Computed values

CuMgRbSe<sub>2</sub> [Cmme] was studied in DFT-HSE06, where its theoretical E<sub>g</sub>^dir equals 3.327 eV.

Na<sub>2</sub>RbBN<sub>2</sub> [I4/mmm] (same cell size and shape as KNa<sub>2</sub>BN<sub>2</sub>) was studied in rev-vdW-DF2, where its theoretical E<sub>g</sub>^dir equals 2.691 eV.